Calculated properties

Calculations on the reaction Ru(chd)(CO)3* + O* → Ru(CO)3* + cyclo[CH(O)CH2CH2CHCHCH]* on Ru(0001) (chd: 1,3-cyclohexadiene) with harmonic transition-state theory on rev-vdW-DF2 (remark: this method missed its lab check on barriers; only an estimate, as no saddle converged) yield a lg(k_f/s⁻¹) at 200 °C, site-normalised, unit coverages of -12.3, a lg(k_f/s⁻¹) at 300 °C, site-normalised, unit coverages of -7.5, a lg(k_f/s⁻¹) at 400 °C, site-normalised, unit coverages of -4.0 and a log10 of the reverse rate constant in s⁻¹ at 300 °C, per site at unit coverages of -5.9.
Calculations on the reaction MoO2F2* + Al* → MoO2F* + AlF* on Mo(110) with harmonic transition-state theory on RPBE//rev-vdW-DF2 yield a lg(k_f/s⁻¹) at 200 °C, site-normalised, unit coverages of 11.0, a lg(k_f/s⁻¹) at 300 °C, site-normalised, unit coverages of 11.2, a lg(k_f/s⁻¹) at 400 °C, site-normalised, unit coverages of 11.4 and a log10 of the reverse rate constant in s⁻¹ at 300 °C, per site at unit coverages of 0.2.